DFT results

Ag₂CdSiSeS₃ (Pc) by r²SCAN+rVV10 -> enthalpy of formation -0.5 eV/atom
Ba₂O(SeO₄) (C2/m) by r²SCAN0 -> calculated minimum direct energy gap 5.03 eV, ρ 4.86 g cm⁻³, energy relative to competing phases 9 meV/atom
Pr₁₂MgNi₆ (Im3̄), (411)-oriented surface, spin polarisation off by r²SCAN -> work function 2.8 eV
NaCuO₂ (C2/m) by r²SCAN+U -> G-modulus 38 GPa, Young's modulus E 97 GPa
Bi2Te2Se (R-3m), (0001) surface by r²SCAN+rVV10 -> specific surface energy 0.1 J/m²
FeSn₂ (I4/mcm) by r²SCAN -> K0 81 GPa
MgZn2S3 (Cmc21) by B3LYP -> net magnetization 0.0 Bohr magnetons per atom
Sc₂TeI₂ (R3̄m) by r²SCAN+rVV10 -> enthalpy of formation -1.3 eV/atom